First-principles data

| Crystal | Space group | Theory | Remark | Energy of mixing from Rb4SeTe and K4SeTe in the R-3m structure [meV/atom] |
|---|---|---|---|---|
| ordered KRbSe$_{0.5}$Te$_{0.5}$ | No. 160 | WC | doubtful: it includes the strain energy of another functional's geometry | 6.860 |